Pd3Fe5Cr2 [P2/m], +3.38% shear strain between [001] and [010] by DFT-r2SCAN (remark: doubtful: the cells may be in different spin or electronic states, so their differences needn't come from the stated change) -> DOS within ~0.2 eV of EF 0.802 states/eV per atom, spin polarization around the Fermi energy -1.50 %, highest spin moment of any atom 3.193 μB, energy difference ΔE with respect to the unstrained lattice 142.8 meV atom⁻¹
BiPtMgLi [F-43m], on the lattice of LiMgPtSb by WC -> DOS within ~0.2 eV of EF 0.177 states/eV per atom, average band velocity magnitude at EF 6.548 10⁵ m/s
HfFeAl5 [P4/mmm], at 2.5 GPa by WC -> DOS within ~0.2 eV of EF 0.381 states/eV per atom
TcCsBr6 [R-3m], on the lattice of CsTcCl6 by DFT (LDA) -> DOS within ~0.2 eV of EF 0.677 states/eV per atom
TiW2Mn [P4/nmm], +2.4% biaxial strain in the (001) plane by WC -> DOS within ~0.2 eV of EF 0.568 states/eV per atom, energy difference ΔE with respect to the unstrained lattice 21.72 meV atom⁻¹, ⟨σ∥⟩ (tension positive) 10.29 GPa
Ga5NiTaTi [P4/mmm], on the lattice of TiTaNiAl5 by WC -> DOS within ~0.2 eV of EF 0.753 states/eV per atom, spin polarization around the Fermi energy -1.59 %, highest spin moment of any atom 0.355 μB
Al3PtCo2 [P4/mmm] by DFT-HSE06 -> DOS within ~0.2 eV of EF 0.156 states/eV per atom
Zr3SSe3Te2 [P3m1] by HSE06+D3(BJ) -> DOS within ~0.2 eV of EF 0.102 states/eV per atom
GaTa2Cl6 [C2/m] by rev-vdW-DF2 -> DOS within ~0.2 eV of EF 0.164 states/eV per atom
HfTaSeTe3 [Pm], +1% biaxial strain in the (001) plane by optB88-vdW -> DOS within ~0.2 eV of EF 0.477 states/eV per atom
Zr3MoRu2Si3 [Amm2], -0.5% uniaxial strain along [001] by DFT-r2SCAN (remark: doubtful: the average over energy may be far from the value at the Fermi level itself, and can even change the other way) -> DOS within ~0.2 eV of EF 0.326 states/eV per atom
Pt3V2 [Immm] by BEEF-vdW -> DOS within ~0.2 eV of EF 0.904 states/eV per atom
Al2Cu5Ca2 [P4/mmm] by optPBE-vdW (remark: doubtful) -> DOS within ~0.2 eV of EF 0.511 states/eV per atom
Ag3Ti2 [P4/nmm] by DFT-r2SCAN -> DOS within ~0.2 eV of EF 0.452 states/eV per atom, spin polarization around the Fermi energy 7.61 %, highest spin moment of any atom 0.647 μB, structural energy difference relative to the I4/mmm form -59.95 meV atom⁻¹
MoSrNO2 [P4/mmm] by SOGGA -> DOS within ~0.2 eV of EF 0.214 states/eV per atom
NiRh5 [P4/mmm] by AM05 -> DOS within ~0.2 eV of EF 1.467 states/eV per atom
Al2CuNiRu [P3m1], at 3 GPa by DFT-PBEsol (remark: doubtful: the average over energy may be far from the value at the Fermi level itself, and can even change the other way) -> DOS within ~0.2 eV of EF 0.428 states/eV per atom
AgPd4Sn [F-43m] by DFT-PBEsol -> DOS within ~0.2 eV of EF 0.582 states/eV per atom, modulus of rigidity (Hill average) 34.01 GPa, Hill-averaged Young's modulus 94.69 GPa, C11 178.0 GPa, C12 130.3 GPa, C44 43.13 GPa
FeCoPtPd [Pmmm] by DFT-PBEsol -> DOS within ~0.2 eV of EF 0.749 states/eV per atom, average band velocity magnitude at EF 3.495 10⁵ m/s, spin polarization around the Fermi energy -51.89 %, highest spin moment of any atom 2.985 μB, orbital contribution to the magnetic moment of the most magnetic element 0.066 μB
InAuNi4 [C2/m], at 7.5 GPa by BEEF-vdW -> DOS within ~0.2 eV of EF 1.228 states/eV per atom
cobalt mononitride [P-6m2] by DFT-PBEsol -> DOS within ~0.2 eV of EF 1.096 states/eV per atom, average band velocity magnitude at EF 2.349 10⁵ m/s, energy relative to zinc blende 438.2 meV atom⁻¹
GaNi5As [P4/mmm] by LAK -> DOS within ~0.2 eV of EF 0.218 states/eV per atom
Ni3Ti2 [Cmcm], +3% uniaxial strain along [100], other dimensions held by DFT-PBEsol -> DOS within ~0.2 eV of EF 0.783 states/eV per atom, energy difference ΔE with respect to the unstrained lattice 9.320 meV atom⁻¹, uniaxial stress (tension positive) 7.975 GPa
HgSnSeTe [I-4m2] by WC -> DOS within ~0.2 eV of EF 0.300 states/eV per atom